DFT results

gas-phase dissociation Se(NMe2)2 → Se(NMe2) + NMe2
functional: CCSD(T)//ωB97X-D3(BJ)
remark: not checked against measurements
D_0: 1.90 eV

unimolecular decomposition of CH2OH(g) to HCHO(g) and H(g), parent molecule: hydroxymethyl radical
functional: CCSD(T)//ωB97X-D3(BJ)
remark: not checked against measurements
D_0: 1.21 eV

gas-phase dissociation Si(OH)(OEt)2 → Si(OH)(OEt) + OEt
functional: ωB97M-V//ωB97X-D3(BJ)
remark: not checked against measurements; a structure keeps a stray imaginary mode
D_0: 2.58 eV

reaction GaCl2(OH2)(g) → GaCl2(g) + H2O(g)
functional: CCSD(T)//ωB97X-D3(BJ)
remark: not checked against measurements
D_0: 0.58 eV

the gas-phase dissociation SnCl3I → SnCl2I + Cl
functional: PBE0-D3(BJ)//ωB97X-D3(BJ)
remark: not checked against measurements
D_0: 3.41 eV

the gas-phase dissociation CoCl → Co + Cl
functional: CCSD(T)//ωB97X-D3(BJ)
remark: not checked against measurements; spin-contaminated
D_0: 3.95 eV

reaction Mo(CO)3(PH3)(g) → Mo(CO)2(PH3)(g) + CO(g)
functional: PBE0-D3(BJ)//ωB97X-D3(BJ)
remark: not checked against measurements
D_0: 2.09 eV

the gas-phase dissociation WCp(CO)2 → W(CO)2 + Cp
functional: PBE0-D3(BJ)//ωB97X-D3(BJ)
remark: not checked against measurements; a ground state's spin is unsure
D_0: 4.83 eV

the gas-phase dissociation CHF=CH → C2HF + H, parent molecule: 2-fluorovinyl radical
functional: CCSD(T)//ωB97X-D3(BJ)
remark: not checked against measurements
D_0: 2.03 eV

reaction CoH(CO)4(g) → CoH(CO)3(g) + CO(g)
functional: PBE0-D3(BJ)//ωB97X-D3(BJ)
remark: not checked against measurements
D_0: 1.54 eV

unimolecular decomposition of Ta(O)H2(g) to Ta(O)H(g) and H(g)
functional: ωB97M-V//ωB97X-D3(BJ)
remark: not checked against measurements; a ground state's spin is unsure
D_0: 3.33 eV

reaction MnH(CO)4(g) → MnH(CO)3(g) + CO(g)
functional: B2GP-PLYP-D3(BJ)//ωB97X-D3(BJ)
remark: not checked against measurements; the double hybrid and the other functionals disagree; a ground state's spin is unsure; spin-contaminated
D_0: 2.53 eV